Calculated properties

Rb2IrBr4F2 [I4/mmm]; r2SCAN+rVV10; in-plane (ab) electron effective mass 8.2 m₀; electron effective mass m_e* along the c direction 7.5 m₀
tetragonal Rb2TlTaO4 [I-4, #82]; DFT-r2SCAN; in-plane (ab) electron effective mass 1.5 m₀; electron effective mass m_e* along the c direction 0.55 m₀
monoclinic Cs2Y2ZrS6 [C2/m, #12]; r2SCAN+rVV10; electron effective mass along b 0.44 m₀; conduction-band effective mass 23° off the bc-plane normal 0.88 m₀; electron effective mass along a direction 10° from [10−1] 1.8 m₀
rhombohedral CsLaPo2 [R-3m, #166]; r2SCAN+rVV10; in-plane (ab) electron effective mass 0.51 m₀; electron effective mass m_e* along the c direction 0.64 m₀
apatite-type Sr5(PO4)3Cl; DFT-r2SCAN; in-plane (ab) electron effective mass 0.53 m₀; electron effective mass m_e* along the c direction 0.44 m₀
tetragonal AgAlBr4 [P-42c, #112]; r2SCAN+rVV10; in-plane (ab) electron effective mass 0.36 m₀; electron effective mass m_e* along the c direction 0.33 m₀
Bi2Te3 [C2/m]; r2SCAN+rVV10; electron effective mass along a direction 7° from [10−1] 0.060 m₀; electron effective mass along b 1.2 m₀; electron effective mass along a direction 14° from [101] 1.4 m₀ [experiment: Bi2Te3 (R-3m): electron mass 0.06 m_e (in the basal plane, cyclotron mass, B parallel to c)]
Cs5TlCl6 [C2/m]; r2SCAN+rVV10; m_e* at 14° from a 1.6 m₀; electron effective mass along b 1.9 m₀; electron mass 14° off the ab-plane normal 3.4 m₀